the gas-phase reaction ScI2 → ScI + I was studied in PBE0-D3(BJ), where its length of the Sc-I bond to the dissociating ligand before dissociation equals 2.669 Å, its cumulative Wiberg-Mayer bond order of the leaving ligand to the remaining fragment equals 0.88, its relaxed force constant of the bond that breaks equals 122 N/m, its q_Bader(leaving ligand) in the reactant equals -0.70 e and its bond snapping energy (electronic, unrelaxed fragments) equals 394 kJ mol⁻¹.